DFT results

1. ordered MoTe1.5Se0.5 (#160): r2SCAN+rVV10 D_calc 7.36 g/cm³, ΔE vs. competing phases 11 meV atom⁻¹, cohesive energy E_c 4.11 eV atom⁻¹
2. K2Lu5Au3O10 (#160): r2SCAN+rVV10 D_calc 9.29 g/cm³, ΔE vs. competing phases 69 meV atom⁻¹, cohesive energy E_c 5.93 eV atom⁻¹